{"compound": "monoclinic zirconia", "space_group": "P21/c, no. 14", "system": "vacancy on the O sublattice paired with Ta at the Zr position, charge 0, spin 1/2, on the O site with 4 Zr at a mean 2.21 Å, about C1 symmetry, nucleus: Zr with 6 O at 2.04 to 2.31 Å, 3.32 Å from the atom with the most spin", "method": "r2SCAN on HSE06 geometries", "remark": "hardly checked against measurements for such a metal; the isotropic part lacks core polarization; in a test radical the isotropic part was over 25% off the all-electron value", "⁹¹Zr anisotropic hyperfine coupling constant b (A∥ = a + 2b) [MHz]": 2.29}
{"compound": "zircon-type ZrSiO4", "system": "P at the Si position, charge 0, spin 1/2, about Cs symmetry, nucleus: Zr with 8 O at 2.19 to 2.33 Å, with the most spin", "method": "DD-PBE0 on HSE06 geometries", "remark": "hardly checked against measurements for such a metal; this charge is never the stable one; the orbital term is left out, and may be large; the isotropic part lacks core polarization", "⁹¹Zr anisotropic hyperfine coupling constant b (A∥ = a + 2b) [MHz]": 27.4}
{"compound": "HfZrO4 (HZO)", "space_group": "Pc, no. 7", "system": "W at the Hf position paired with Al at the Hf position, polar orthorhombic phase, Hf and Zr in alternate (001) planes, charge 0, spin 1/2, about C1 symmetry, nucleus: Zr with 7 O at 2.01 to 2.35 Å, 3.46 Å from the atom with the most spin", "method": "r2SCAN on HSE06 geometries", "remark": "hardly checked against measurements for such a metal; the isotropic part lacks core polarization; in a test radical the isotropic part was over 25% off the all-electron value", "⁹¹Zr anisotropic hyperfine coupling constant b (A∥ = a + 2b) [MHz]": 0.42}